Simulation summary

Task: estimate the r²SCAN result for Sc4Au3Al [R-3m].
Answer: DOS at the Fermi level (SOC included) 0.54 per eV per atom

Q: What does r²SCAN give for CaPd2Zn3 [P6/mmm]?
A: The reflectivity (450 nm) is 47 %, the reflectivity (550 nm) is 71 %, the reflectivity (633 nm) is 76 % and the reflectivity (650 nm) is 76 %.

Q: What does r²SCAN give for Sr3Ag7Ga2 [R-3m]?
A: The ε_2^inter(0.5 eV) is 145, the ε_2^inter(0.75 eV) is 61, the ε_2^inter(1 eV) is 39, the ε_2^inter(1.25 eV) is 26, the ε_2^inter(1.5 eV) is 22 and the ε_2^inter(2 eV) is 10.

Q: What does r²SCAN give for PdTeO4 [P21/c]?
A: The average Bader charge of Pd is 1.21 e, the average Bader charge of Te is 3.32 e and the average Bader charge of O is -1.13 e.

Q: What does r²SCAN give for CaCu3Rh4O12 [Im-3]?
A: The DOS at E_F is 0.49 per eV per atom.

Task: estimate the r²SCAN result for Ca6MgGa5 [Cmmm].
Answer: bulk modulus B 39 GPa

Q: What does HSE give for ZnVTeO6 [C2/c]?
A: The calculated E_g^dir is 2.90 eV and the calculated band gap including spin-orbit coupling is 2.75 eV.

Q: What does r²SCAN give for ZrAu6Zn [C2/m]?
A: The zirconium 4d occupation number per atom is 3.1, the mean energy of the filled zirconium 4d states measured from the Fermi level is -3.13 eV, the gold 5d occupation number per atom is 9.7, the mean energy of the filled gold 5d states measured from the Fermi level is -4.84 eV, the zinc 3d occupation number per atom is 10 and the mean energy of the filled zinc 3d states measured from the Fermi level is -7.66 eV.

Q: What does r2SCAN+rVV10 give for C16H15ClN2O2S [P-1]?
A: The avg. Bader vol. (C) is 9.8 Å^3, the avg. Bader vol. (H) is 5.7 Å^3, the avg. Bader vol. (O) is 18.2 Å^3, the avg. Bader vol. (N) is 14.3 Å^3, the avg. Bader vol. (S) is 22.7 Å^3 and the avg. Bader vol. (Cl) is 29.3 Å^3.

Task: estimate the r2SCAN+rVV10 result for InNb4Te8 [Imm2].
Answer: centroid of the occupied Te 5s PDOS (E_VBM = 0) -11.17 eV, tellurium 5p occupation number per atom 4.2 and centroid of the occupied Te 5p PDOS (E_VBM = 0) -2.80 eV

Q: What does r2SCAN+rVV10 give for Sr2Pt3AuBi4 [P-4m2]?
A: The atomic volume is 25.8 A^3/atom.

Q: What does r2SCAN+rVV10 give for Na3BaSr2Sb2As [Amm2]?
A: The V_zz(As) is 0.61 ×10²¹ V/m², the η_Q(As) is 0.90, the magnitude of the As quadrupole coupling constant is 4.58 MHz and the position of the highest-frequency peak in the arsenic NQR spectrum is 2.58 MHz.